Simulation summary

BaAgIn4 (Cmcm)
functional: DFT (r2SCAN)
reflectivity (450 nm): 66 %
reflectivity (550 nm): 69 %
reflectivity (633 nm): 73 %
reflectivity (650 nm): 74 %

K3PdCl5 (P4/mbm)
functional: r2SCAN+rVV10
mean net atomic charge of K from Bader analysis: 0.87 e
mean net atomic charge of Pd from Bader analysis: 0.64 e
mean net atomic charge of Cl from Bader analysis: -0.65 e

LaAmO4 (R-3m)
functional: DFT (r2SCAN)
⟨V_Bader⟩(La): 17.6 Å3
⟨V_Bader⟩(Am): 14.4 Å3
⟨V_Bader⟩(O): 12.9 Å3

CrPaSb2O8 (Cmmm)
functional: r2SCAN+U
⟨V_Bader⟩(Cr): 8.5 Å3
⟨V_Bader⟩(Pa): 15.9 Å3
⟨V_Bader⟩(Sb): 12.1 Å3
⟨V_Bader⟩(O): 13.5 Å3

CsMoSbO6 (Ima2)
functional: DFT (r2SCAN)
convex hull distance ΔE_hull: 0.0 meV per atom
cohesive energy: 4.87 eV atom⁻¹
density: 5.36 g/cm3
heat of formation with spin-orbit effects included: -1.985 eV atom⁻¹

Ti6FeAl2 (P-62m)
functional: DFT (r2SCAN)
mean net atomic charge of Ti from Bader analysis: 0.89 e
mean net atomic charge of Fe from Bader analysis: -2.30 e
mean net atomic charge of Al from Bader analysis: -1.52 e

SrCrAsO6 (P312)
functional: r2SCAN+U
Cr quadrupolar coupling constant C_Q (absolute value): 37.2 MHz
max. NQR freq. (Cr): 18.6 MHz
V_zz at the As nucleus: 0.06 ×10²¹ V/m²
As-site field-gradient asymmetry parameter: 0.00
As quadrupolar coupling constant C_Q (absolute value): 0.454 MHz
max. NQR freq. (As): 0.227 MHz

ScNbSi (I4/mmm)
functional: DFT (r2SCAN)
reflectivity (450 nm): 53 %
reflectivity (550 nm): 53 %
reflectivity (633 nm): 52 %
reflectivity (650 nm): 53 %

Mg3Rh2Au (Cmmm)
functional: DFT (r2SCAN)
bulk modulus B_0: 118 GPa

HfZr2C2 (C2/c)
functional: DFT (r2SCAN)
ħω_p (intraband, unscreened): 3.78 eV
lowest unscreened intraband plasma energy over electric-field directions: 2.84 eV
fraction of incident sunlight absorbed by an opaque specimen: 52 %
visible transmittance T_vis at a film thickness of 10 nm: 33 %
average imaginary part of the interband relative permittivity (800–2500 nm): 16

La8Ni2C (C2/m)
functional: DFT (r2SCAN)
bulk modulus B_0: 22 GPa

Pd14SbAs (Amm2)
functional: DFT (r2SCAN)
Pd 4d orbital occupancy per atom: 9.3
centroid of the occupied Pd 4d PDOS (E_F = 0): -2.57 eV
Sb 5s orbital occupancy per atom: 1.5
centroid of the occupied Sb 5s PDOS (E_F = 0): -10.48 eV
Sb 5p orbital occupancy per atom: 3.0
centroid of the occupied Sb 5p PDOS (E_F = 0): -5.00 eV

TiWMoMn (F-43m)
functional: DFT (r2SCAN)
interband contribution to ε_2 at 3 eV: 26
interband contribution to ε_2 at 5 eV: 18

LiSr2MnH6 (Fm-3m)
functional: DFT (r2SCAN)
volume: 10.4 Å³ per atom

spinel cadmium ferrite
functional: r2SCAN+U
critical temperature for antiferromagnetic order: 14 K
magnetic transition temperature (MFA): 36 K
Weiss temperature: -118 K
lab value: Néel temperature = 13 K (spinel), Curie-Weiss temperature = -53 K (spinel)

Cr3MoSe8 (Pm)
functional: r2SCAN+rVV10
⟨V_Bader⟩(Cr): 10.1 Å3
⟨V_Bader⟩(Mo): 13.8 Å3
⟨V_Bader⟩(Se): 24.9 Å3

Y2MnPt3Ge4 (P-4m2)
functional: DFT (r2SCAN)
mean net atomic charge of Y from Bader analysis: 1.80 e
mean net atomic charge of Mn from Bader analysis: 0.66 e
mean net atomic charge of Pt from Bader analysis: -1.38 e
mean net atomic charge of Ge from Bader analysis: -0.03 e

SiOF2 (Pnna)
functional: r2SCAN + spin-orbit coupling
spin splitting ΔE_VB: 0.00 meV
VB spin-splitting coefficient α: 0.00 eV Å
SOC-induced conduction-band spin splitting: 0.00 meV
conduction-band spin-splitting coefficient α: 0.00 eV Å

Mg3InSn2 (C2/c)
functional: DFT (r2SCAN)
ħω_p (intraband, unscreened): 5.20 eV
lowest unscreened intraband plasma energy over electric-field directions: 4.04 eV
energy of the lowest plasmon mode: 12.22 eV
Q_LSP (−ε′/ε″) at 633 nm: 0.53
fraction of incident sunlight absorbed by an opaque specimen: 25 %
visible transmittance T_vis at a film thickness of 10 nm: 12 %

RbPbSb (P63mc)
functional: r2SCAN+rVV10
energy separation between the two highest valence bands: 0.49 eV

ZnCoGeO4 (Cmcm)
functional: r2SCAN+U
mean net atomic charge of Zn from Bader analysis: 1.31 e
mean net atomic charge of Co from Bader analysis: 1.45 e
mean net atomic charge of Ge from Bader analysis: 2.41 e
mean net atomic charge of O from Bader analysis: -1.29 e

Ir5CuZn6 (Cmmm)
functional: DFT (r2SCAN)
interband contribution to ε_2 at 3 eV: 12
interband contribution to ε_2 at 5 eV: 5.5

Y2Cu2Al (P4/mbm)
functional: DFT (r2SCAN)
bulk resistivity times mean free path along the axis where the product is largest: 16.4 ×10⁻¹⁶ Ω m²

NiScPa2S5 (Cmc21)
functional: DFT (r2SCAN)
Fermi-level density of states g(E_F) in the presence of SOC: 0.61 per eV per atom